First-principles data

Formula & Space group & Case & Functional & Remark & Work function [eV] & expt. \\
\hline
(110) cubic RhZnSb surface & F4̄3m, no. 216 & 12.8 Å slab & PBEsol & - & 4.61 & - \\
(010) orthorhombic Rh₃CuZn₂ surface & Cmmm, no. 65 & 12.6 Å slab & PBEsol & - & 5.05 & - \\
(110) tetragonal VN surface & I4₁md, no. 109 & 5.6 Å slab & PBEsol & - & 3.23 & VN (Fm-3m): work function = 2.75 eV (thermionic emission) \\
monoclinic TaSn₃S₂Se₆ & P2/m, no. 10 & ultrathin sheet, 1 ML & HSE12s & doubtful & 5.46 & - \\
(112̄0) trigonal Au₃In₃BiSb₂ surface & P3m1, no. 156 & 9.3 Å slab & PBEsol & - & 4.31 & - \\
CuNb₂Se₆ & - & Sb_Se (site 2 of 3) in a sheet, 1/18 substitution & HSE06 & doubtful & 5.33 & - \\
(001) orthorhombic ScAg₂Zn surface & Cmcm, no. 63 & 9.2 Å slab & mTASK & - & 3.68 & - \\
(100) tetragonal Pd₂Zn₅ surface & P4/mbm, no. 127 & 8.7 Å slab & r2SCAN & - & 4.44 & - \\
(010) orthorhombic LaNi₂Zn₅ surface & Immm, no. 71 & 10.8 Å slab & HSE06 & - & 3.64 & - \\
(100) tetragonal Y₂Pt₂Sn surface & P4/mbm, no. 127 & 11.4 Å slab & PBEsol & - & 3.19 & - \\
SrNbIr & P4/nmm & (100) surface, 6.8 Å film & LDA & - & 2.63 & - \\
(001) tetragonal CaPd₄Ge₂ surface & P4₂/mnm, no. 136 & 7.7 Å slab & PBEsol & - & 4.15 & - \\